Calculated properties

crystal & space group & system & method & remark & result \\
\hline
Pb single atom on defective free-standing 1H-MoTe$_2$ monolayer with one missing Mo atom & - & - & HSE06+rVV10 on r2SCAN+rVV10 geometries & the same calculation in r2SCAN+rVV10 missed its lab check & depth of the deepest binding site below the free-atom energy (positive if bound) 3.84 eV; energy of the transition state for crossing the sheet, with the free atom as zero -2.13 eV; energy change from an adatom on the pristine sheet to the most stable site -2.65 eV; saddle-point energy for permeation through the sheet, relative to an adatom on the pristine sheet -0.94 eV \\
diamond(001)-2×1-H & - & neutral Ge atom on C's site, lateral cell area of 1.01 nm² & r2SCAN+rVV10 & - & mean nearest-neighbour Ge–host distance in the ninth atomic layer 1.77 Å \\
the reaction H2* → 2 H* on Si-terminated tetragonal WSi2(112) precovered with 8.0 Cl per nm² & - & 1.24 nm² cell & RPBE//rev-vdW-DF2 & not checked against measurements; the surface itself rearranges; the layer rearranges into a lower form than its reference; the layer has a lower arrangement that the search missed; may include a further rebuilding of the surface; the products may have a lower form, or attract & ΔE$_{rxn}$ (species adsorbed separately) 0.44 eV \\
rutile GeO$_2$ & P4$_2$/mnm & Al atom occupying a Ge lattice site (AlGe), net spin moment: 1 μB for charge 0, 0 μB for charge -1 & HISS & - & ΔQ (0/-1) 2.41 amu^½ Å; largest single-atom relaxation between charge states 0 and -1 0.20 Å \\
a-InGaZnO (In:Ga:Zn = 1:3:2) & - & O atom (bonded to 1 In, 1 Ga and 2 Zn at 1.95 to 2.13 Å), no defects, quench #8 & LAK on r2SCAN geometries & such values missed their lab check; a learned potential made the glass & ¹⁷O quadrupole coupling constant (C_Q) 2.55 MHz \\
diffusion of C within the plane of the Σ3 (112)/[1-10] symmetric tilt GB of FCC Ir & - & - & r2SCAN & this method missed its lab check & total activation energy for diffusion along [1-10] 0.43 eV; total activation energy for diffusion along [11-1] 1.78 eV; minimum activation energy over directions, referenced to bulk diffusion -1.12 eV; lowest grain-boundary diffusion activation energy relative to bulk, including the segregation energy -2.18 eV \\
InSb (F-43m) with Te on 3.12% of the Sb sites (4.5×10²⁰ cm⁻³) & - & periodic array of neutral dopants, at the undoped r2SCAN+rVV10 lattice, no spin-orbit coupling & TASK on r2SCAN geometries & the same calculation in HSE06 missed its lab check & Moss–Burstein shift from rigid-band filling of the pure host to the same electron concentration 1.089 eV; optical mass for the same number of electrons added to the frozen bands of the undoped host 0.192 m₀; unscreened plasmon energy of the undoped host at matched electron density in the rigid-band approximation (RBA) 1.80 eV \\
Cl_S + Cl_S defect pair, side by side in one S plane, in free-standing 1L 2H-MoS$_2$ & - & - & r2SCAN+rVV10 & not checked against measurements & charge-neutral formation energy with respect to Cl$_2$ gas and α-sulfur 1.66 eV \\
amorphous In-Ga-Zn oxide (In:Ga:Zn = 3:2:1) & - & Ga atom (bonded to 4 O at 1.86 to 1.91 Å), defect-free, quenched sample 5 & r2SCAN with semicore states & such values missed their lab check; a learned potential made the glass & ⁷¹Ga quadrupolar coupling constant C_Q 13.8 MHz \\
cyclo[CH2CH2CH2CHCH] adsorbed on Al/Ru-terminated RuAl(110) & - & - & detailed balance with unit sticking on rev-vdW-DF2 & this method missed its lab check on binding energies & log10(k$_{des}$/s⁻¹) at 200 °C 2.7; log10(k$_{des}$/s⁻¹) at 300 °C 5.3; log10(k$_{des}$/s⁻¹) at 400 °C 7.1 \\
alpha-NbO$_2$ & - & P atom occupying an O lattice site (PO), site 16f (3 × Nb, mean bond length 2.04 Å) & DD-RSH-CAM & a lower state may be missing; this method missed its lab check & most positive stable charge state 1 e; lowest stable defect charge state -1 e \\
amorphous InZnO_x (In/Zn = 5/1) & - & O atom (bonded to 4 In; to 3 In without the defect; 3.34 Å from the defect) at an O vacancy (charge +2; the missing O was bonded to 3 In and 1 Zn; nearest metals Zn at 2.1 Å, In at 2.4 Å, In at 2.5 Å, In at 2.6 Å and In at 3.1 Å) & HSE06 on r2SCAN geometries & such values missed their lab check; a learned potential made the glass & ¹⁷O quadrupole coupling constant (C_Q) 1.98 MHz \\
rhombohedral Bi3 Sb1 Te6 & R-3m & I atom occupying a Te lattice site (ITe), ordered compound, not a random alloy, Wyckoff site 3a, 6 × Bi at d$_{avg}$ = 3.26 Å & r2SCAN+rVV10 with HSE06 band edges & a further charge may be stable; this method missed its lab check & most positive stable charge state 1 e; lowest stable defect charge state 0.00 e \\
Hf1 O4 Zr1 & Pc & La–Ti complex (LaZr–TiHf), polar orthorhombic phase, Hf and Zr in alternate (001) planes, charge -1, atom: Ti with 7 O at 1.85 to 2.42 Å, part of the defect & PBEsol ΔSCF on r2SCAN geometries & such values missed their lab check, which had only other elements & Ti 2p binding energy minus that of titanium substituting for hafnium in charge state 0 -0.31 eV \\
ZrO$_2$(-111) (monoclinic, hydroxylated, bridging OH at 4.5 nm⁻²) & - & C atom (bonded to H, O and C, and to O of the surface) of intact adsorbed butanal, surface coverage 0.75 nm⁻² & PBEsol ΔSCF on r2SCAN+rVV10 geometries & its lab check passed, but had no case like this; a bond of the surface opens & C 1s binding energy (referenced to the vacuum level of the adsorbate-free surface, calibrated to one measured line) 292.26 eV \\
amorphous InZnO_x (In/Zn = 2/1) & - & O atom (bonded to 2 In and 2 Zn; 3.03 Å from the defect) at interstitial H (charge +1; as a hydroxyl; nearest metals Zn at 2.4 Å, Zn at 2.6 Å, In at 2.7 Å, In at 2.9 Å and In at 2.9 Å) & LAK on r2SCAN geometries & such values missed their lab check; a learned potential made the glass; the sign means little, as η is near 1 & ¹⁷O quadrupole coupling constant (C_Q) -1.95 MHz \\